Calculations on a substitutional Ni impurity at a lattice site 5.4 Å beneath the (100) surface of Cu with rev-vdW-DF2 yield a height of Ni above the clean surface's top atoms of -5.37 Å, a displacement of Ni from the lattice site of 0.01 Å, a distance from Ni to the nearest Cu of 2.54 Å, a Bader charge of Ni of -0.08 e and a largest displacement of a host atom of 0.02 Å. With rev-vdW-DF2, we obtain for Al/Rh-terminated RhAl(110) with one Rh atom 4.3 Å below the surface replaced by Ni a height of Ni above the clean surface's top atoms of -4.34 Å, a displacement of Ni from the lattice site of 0.00 Å, a distance from Ni to the nearest Al of 2.57 Å, a distance from Ni to the nearest Rh of 2.93 Å, a Bader charge of Ni of -1.02 e and a largest displacement of a host atom of 0.03 Å.